DFT results

TaPd5Ag2 (space group I4/mmm) | r²SCAN | Ta-5d N(EF) per eV per Ta atom 0.59 | Pd-4d N(EF) per eV per Pd atom 0.18 | Ag-4d N(EF) per eV per Ag atom 0.068
MnPd2Sn4 (space group R-3m) | r²SCAN | tin 5p occupation number per atom 2.6 | centre of gravity of the occupied Sn 5p states with respect to the Fermi energy -3.16 eV